Computed values

We ran HSE06 on Ga on the As sublattice near the interface of an In0.5Ga0.5As film pseudomorphic to InP(001) (3.8 Å deep in In0.5Ga0.5As from interface 1, site coordinated by 2 Ga and 2 In) (remark: one site in one model; this method missed its lab check) and found that its vertical level above valence band of In0.5Ga0.5As (charge 0 to -1) is 0.71 eV, its relaxation energy after the vertical transition (charge 0 to -1) is 0.28 eV, its vertical level above valence band of In0.5Ga0.5As (charge -1 to 0) is 0.22 eV, its relaxation energy after the vertical transition (charge -1 to 0) is 0.22 eV and its mass-weighted displacement ΔQ between the charge states (0/-1) is 4.8 amu^½ Å.
We ran HSE06 on gallium on the arsenic site near the Al2O3/In0.5Ga0.5As(110) interface (9.1 Å from interface 2 toward the In0.5Ga0.5As bulk, bottom (110) In0.5Ga0.5As/Al2O3 boundary, bonds to 2 Ga + 2 In) (remark: one site in one model; this method missed its lab check; includes rebonding) and found that its vertical level above valence band of In0.5Ga0.5As (charge -1 to 0) is 0.15 eV, its relaxation energy after the vertical transition (charge -1 to 0) is 0.29 eV and its mass-weighted displacement ΔQ between the charge states (0/-1) is 10.0 amu^½ Å.